Calculated properties

compound	space group	system	theory	remark	surface energy [J/m²]
ZrPdSb (001)	Pnma	d_slab = 11.9 Å	r2SCAN	-	1.50
Hf5NbRh4 (110)	P4/mmm	d_slab = 4.7 Å	PBEsol	-	1.84
Mg4Au2In	R-3m	(10-11) surface, 11.9 Å film	MACE-MPA-0 (machine-learned potential)	-	0.63
LaCO (010)	C2/m	d_slab = 7.9 Å	PBEsol	-	0.86
Sc4FeCo3	I4/mmm	(100) surface, 10.8 Å film	PET-OMat-S (machine-learned potential)	-	1.58
thorium nitride chloride (101)	P4/nmm	d_slab = 10.5 Å	r2SCAN	doubtful: the cell's symmetry or starting geometry may have kept it from a lower structure	1.11
MnCo4 (110)	I4/m	d_slab = 7.7 Å	PET-OMat-S (machine-learned potential)	-	2.75
BaSrW2O8 (100)	I-4m2	d_slab = 7.8 Å	SevenNet-l3i5 (machine-learned potential)	-	0.26
PdAuAgCu (110)	P4mm	d_slab = 6.1 Å	PBEsol	-	1.49
Ti4Ni2P3 (010)	Amm2	d_slab = 21.4 Å	PBEsol	-	2.40
IrPTe (010)	Pmn2_1	d_slab = 14.7 Å	HSE06	doubtful: it includes the strain energy of another functional's geometry	1.38
Y3Zn2Ga (110)	P4/mmm	d_slab = 7.5 Å	PBEsol	-	1.16